With r²SCAN+rVV10 with HSE06 band edges, we obtain for Sb_Se in monoclinic Se3Zr (P2_1/m) (Wyckoff 2e, fractional coordinates (0.61, 0.25, 0.83), defect formation energy minimized over allowed chemical potentials) a ΔHf (EF = E_VBM + Eg/2) of 1.60 eV.
Calculations on a (0001) slab of hexagonal GaInO7Zn4 (P6_3/mmc) (terminated by half a layer of GaO over O) with r²SCAN yield a surface energy σ of 1.68 J m-2.
With r²SCAN, we obtain for Ni and V on each other's sites in D022 VNi3 (I4/mmm) (charge: 0) a close anti-site pair energy of 1.47 eV.
With HSE06, we obtain for the (P_Si–As_Si) defect complex in quartz (O2Si) (P3_221) (remark: the host may rearrange around As_Si–P_Si(0)) an Eb (positive if bound) for (As_Si-P_Si)^{0} formed from As_Si^{-1} + P_Si^{+1} of 1.94 eV.
Calculations on the (010) surface of IrIn2 (Fddd) (ending in In over Ir2In2) with r²SCAN yield a directionally averaged tensile surface stress of 1.2 N/m.
Calculations on the (001) surface of Ba4Mn3O10 (Cmce) (ending in half a plane of O over BaMnO2, Ba, 2 O, Mn, 2 O, Ba, BaMnO2, 2 O and Mn) with r²SCAN+U yield an occupied surface-state level above the bulk VBM of 0.66 eV, an onset of empty surface states below the bulk CB edge of 0.20 eV and a directionally averaged tensile surface stress of 0.2 N/m.
Calculations on a (110) slab of orthorhombic V (Pmma) (terminated by half a layer of V over V) with r²SCAN yield a work function Φ of 4.16 eV. In the lab, V (bcc, Im-3m) shows a work function of 4.3 eV (photoelectric emission).
With r²SCAN with HSE06 band edges, we obtain for N on O's site in clinopyroxene MgGeO3 (C2/c) (site 8f at 0.14 0.43 0.6) a PL band width W(300 K) for electron capture by the 0 state of 0.71 eV.
Calculations on a (0001) slab of AsCV2 MAX phase (terminated by V over C) with r²SCAN yield a work function Φ of 4.54 eV.
With r²SCAN, we obtain for the (11-22) surface of Sc5Ga3 (P63/mcm) (ending in Ga over 2 Sc) a directionally averaged tensile surface stress of 0.6 N/m.
Calculations on a (111) slab of tetragonal PdPt2Sn (P4/mmm) (terminated by PdPt2Sn over PdPt2Sn) with r²SCAN yield a directionally averaged tensile surface stress of 3.3 N/m.
Calculations on the (10-11) surface of MnAl2Si (P63/mmc) (ending in Al over AlSi) with r²SCAN yield a directionally averaged tensile surface stress of 1.4 N/m.